Calculated properties

uncovered InAs (110) crystal face, etch step CH2F2(g) → CH2F (on 1 As) + F (on 1 In) (CH2F2 breaking its C-F bond), computational cell spanning 1.57 nm² in the surface plane by r2SCAN+rVV10 (remark: charges from the smooth valence density) -> Bader charge of the reacting In atom at the transition state 0.98 e, Bader charge of the reacting C atom at the transition state 0.75 e, Bader charge of the reacting F atom at the transition state -0.69 e